Q: What does r2SCAN+rVV10 give for Ge0.45Se0.39Te0.16 glass (remark: a learned potential made the glass; its conductivities tend to be high)?
A: The minimum thermal conductivity at 300 K (Cahill-Pohl model) is 0.32 W/(m·K), the high-temperature minimum thermal conductivity (Cahill model) is 0.32 W/(m·K), the P-wave velocity V_P is 2.56 km/s and the shear wave velocity is 1.42 km/s.

Q: What does r2SCAN+rVV10 give for Si0.56Al0.32Zr0.12O1.84 glass (remark: a learned potential made the glass)?
A: The minimum thermal conductivity at 300 K (Cahill-Pohl model) is 1.1 W/(m·K), the high-temperature minimum thermal conductivity (Cahill model) is 1.3 W/(m·K), the P-wave velocity V_P is 6.05 km/s and the shear wave velocity is 3.49 km/s.